DFT results

[transition-state theory on r2SCAN+rVV10] Mo(110) (clean surface), reaction Ru(tmm)(CO)3 → C7H5O3Ru* + H* (by C-H scission; Ru(tmm)(CO)3 = tricarbonyl(trimethylenemethane)ruthenium) at a full inhibitor layer of pyridine (bound by pyridine → C5H4N* + ½ H2; 4.6 per nm²), less one molecule per cell,, cell footprint 1.54 nm², gas pressure set to 10 Pa (remark: not checked against measurements; assumes that the H is carried off; the inhibitors move aside, over an unknown barrier; with estimated vibrations): log10 of the site-normalised net rate (s⁻¹) at 150 °C, parallel reactions not considered = -8.0, log10 of the site-normalised net rate (s⁻¹) at 250 °C, parallel reactions not considered = -7.0, log10 of the site-normalised net rate (s⁻¹) at 350 °C, parallel reactions not considered = -6.4
[transition-state theory on r2SCAN+rVV10] bare Ru(0001), reaction Hf(NMe2)4 → C8H23HfN4* + H* (by C-H scission; Hf(NMe2)4 = tetrakis(dimethylamido)hafnium) at a full inhibitor layer of aniline (bound by aniline → C6H6N* + ½ H2; 1.9 per nm²), 1.57 nm² cell, gas at 10 Pa (remark: not checked against measurements; assumes that the H is carried off; with estimated vibrations): log10 of the site-normalised net rate (s⁻¹) at 150 °C, parallel reactions not considered = 3.8, log10 of the site-normalised net rate (s⁻¹) at 250 °C, parallel reactions not considered = 1.9, log10 of the site-normalised net rate (s⁻¹) at 350 °C, parallel reactions not considered = 0.6
[transition-state theory on r2SCAN+rVV10] W(110) (clean surface), reaction Hf(NEtMe)4 → Hf(NEtMe)3* + NEtMe* (Hf(NEtMe)4 = tetrakis(ethylmethylamido)hafnium) at a full inhibitor layer of acetic acid (bound by AcOH → C2H3O2* + ½ H2; 7.4 per nm²), cell footprint 1.48 nm², gas pressure set to 10 Pa (remark: not checked against measurements; a surface atom is drawn up, over an unknown barrier; from a constrained structure, not a true saddle; the final products' energy is unknown; the inhibitors move aside, over an unknown barrier; with estimated vibrations): log10 of the site-normalised net rate (s⁻¹) at 150 °C, parallel reactions not considered = -86.3, log10 of the site-normalised net rate (s⁻¹) at 250 °C, parallel reactions not considered = -71.2, log10 of the site-normalised net rate (s⁻¹) at 350 °C, parallel reactions not considered = -60.9
[transition-state theory on optB88-vdW//r2SCAN+rVV10] amorphous SiO2 surface with an OH density of 4.1 nm⁻², reaction [C2H2N3]* + Mo(CO)6 → [C2H2N3]Mo(CO)5* + CO at a full inhibitor layer of 1,2,4-triazole (bound by triazole + OH* → C2H2N3* + H2O; 3.4 per nm²), cell footprint 1.45 nm², gas pressure set to 10 Pa (remark: not checked against measurements; an unconfirmed saddle; one patch of a glass that a learned potential made; the slab has a lower form; with estimated vibrations): log10 of the site-normalised net rate (s⁻¹) at 150 °C, parallel reactions not considered = -8.1, log10 of the site-normalised net rate (s⁻¹) at 250 °C, parallel reactions not considered = -6.4, log10 of the site-normalised net rate (s⁻¹) at 350 °C, parallel reactions not considered = -5.3
[transition-state theory on ωB97M-V//r2SCAN+rVV10] amorphous Al2O3 surface with an OH density of 7.2 nm⁻², reaction O-H* + AlMe3 → O-AlMe2* + CH4 (AlMe3 = trimethylaluminium) at a full inhibitor layer of bis(dimethylamino)dimethylsilane (bound by SiMe2(NMe2)2 + H* → SiC4H12N* + C2H7N; 1.8 per nm²), less one molecule per cell,, cell footprint 1.11 nm², gas pressure set to 10 Pa (remark: not checked against measurements; one patch of a glass that a learned potential made; the slab has a lower form; with estimated vibrations): log10 of the site-normalised net rate (s⁻¹) at 150 °C, parallel reactions not considered = 2.7, log10 of the site-normalised net rate (s⁻¹) at 250 °C, parallel reactions not considered = 4.2, log10 of the site-normalised net rate (s⁻¹) at 350 °C, parallel reactions not considered = 4.3
[transition-state theory on rev-vdW-DF2//r2SCAN+rVV10] Cu(111) (clean surface), reaction [C2H3O2]* + AlMe2(OiPr) → Me* + [C2H3O2]AlMe(OiPr)* (AlMe2(OiPr) = isopropoxodimethylaluminium) at a full inhibitor layer of acetic acid (bound by AcOH → C2H3O2* + ½ H2; 6.7 per nm²), cell footprint 1.48 nm², gas pressure set to 10 Pa (remark: not checked against measurements; a chelated product may be lower; from a constrained structure, not a true saddle; with estimated vibrations): log10 of the site-normalised net rate (s⁻¹) at 150 °C, parallel reactions not considered = -4.6, log10 of the site-normalised net rate (s⁻¹) at 250 °C, parallel reactions not considered = -4.0, log10 of the site-normalised net rate (s⁻¹) at 350 °C, parallel reactions not considered = -3.6
[transition-state theory on ωB97M-V//r2SCAN+rVV10] a-Si3N4 surface bearing 4.3 NH2 groups and 4.3 NH groups per nm², reaction [C4H7O2]* + Hf(NMe2)4 → NMe2* + [C4H7O2]Hf(NMe2)3 (Hf(NMe2)4 = tetrakis(dimethylamido)hafnium) at a full inhibitor layer of butanoic acid (bound by nPrCOOH + NH2* → C4H7O2* + NH3; 4.3 per nm²), cell footprint 1.16 nm², gas pressure set to 10 Pa (remark: not checked against measurements; from a constrained structure, not a true saddle; its edge-sharing tetrahedra may be unusually reactive; one patch of a glass that a learned potential made; the final products' energy is unknown; the slab has a lower form; with estimated vibrations): log10 of the site-normalised net rate (s⁻¹) at 150 °C, parallel reactions not considered = -52.3, log10 of the site-normalised net rate (s⁻¹) at 250 °C, parallel reactions not considered = -43.6, log10 of the site-normalised net rate (s⁻¹) at 350 °C, parallel reactions not considered = -37.7
[transition-state theory on rev-vdW-DF2//r2SCAN+rVV10] Pt(111) (clean surface), reaction [C4H9S]* + MoO2Cl2 → Cl* + [C4H9S]MoO2Cl at a full inhibitor layer of butanethiol (bound by BuSH → C4H9S* + ½ H2; 5.4 per nm²), cell footprint 1.67 nm², gas pressure set to 10 Pa (remark: not checked against measurements; from a constrained structure, not a true saddle; the top may be a constrained point on the way into the layer; with estimated vibrations): log10 of the site-normalised net rate (s⁻¹) at 250 °C, parallel reactions not considered = -16.5, log10 of the site-normalised net rate (s⁻¹) at 400 °C, parallel reactions not considered = -12.9, log10 of the site-normalised net rate (s⁻¹) at 550 °C, parallel reactions not considered = -10.6